Simulation summary

formula & space group & functional & average molybdenum spin moment with its induced spin polarisation included [μB] \\
\hline
MoK$_{3}$F$_{7}$ & No. 8 & r2SCAN+U & 2 \\